Computed values

crystal, space group, method, result
La2MgTiO6, #14, DFT-HSE06, calculated VBM–CBM gap 4.94 eV
La2RuCuI, #160, DFT-r2SCAN, rms electron velocity at the Fermi level 2.46 10⁵ m/s; intermediate plasma frequency ω_p normalized to the smallest ω_p 1.2
TaRu3B, #221, DFT-r2SCAN, net spin moment 0.00 Bohr magnetons per atom
Cs3AgO, #194, DFT-r2SCAN, volume per atom 40.6 Å³ per atom